Calculated properties

According to HSE06 hybrid DFT, V_O (q = 0) in trigonal FrAsTeO6 in P312 (27-atom cell, chemical potentials of the pure elements) (remark: doubtful: it includes the strain energy of another functional's geometry) has a defect formation enthalpy ΔH_f of 2.15 eV.
At the HSE06 hybrid DFT level, the (010) surface plane of orthorhombic VNb2TaO8 in Imm2 (t_film = 3.4 Å) (remark: not the ground state) shows a net magnetization of 0.17 μB/atom.